Computed values

formula, space group, functional, result
PbThV2O8, I-4m2, DFT-r2SCAN, E_hull 0.0 meV/atom; cohesive energy Ec 6.22 eV atom⁻¹; mass density 6.16 g/cc; E_form (SOC) -2.790 eV atom⁻¹
K4Nd3TbSe8, "R-3m, #166", r²SCAN+rVV10, ΔEf -2.0 eV atom⁻¹
CuScSnSeS2, "Cmcm, #63", DFT-r2SCAN, Cu 3d orbital occupancy per atom 9.7; occupied Cu 3d band center relative to the valence band maximum -2.49 eV; Sc 3d orbital occupancy per atom 1.7; Sn 5s orbital occupancy per atom 1.9; occupied Sn 5s band center relative to the valence band maximum -5.97 eV; Sn 5p orbital occupancy per atom 1.5
SrAgSn2, "Cmcm, #63", DFT-r2SCAN, unscreened Drude ħω_p 4.70 eV; lowest bare plasma energy over all polarisations 2.05 eV; lowest plasmon frequency 11.80 eV; solar absorptivity of the opaque material 44 %; visible light transmission (VLT) through a 10 nm film 31 %; width of the energy range where the principal components of Re ε differ in sign 0.00 eV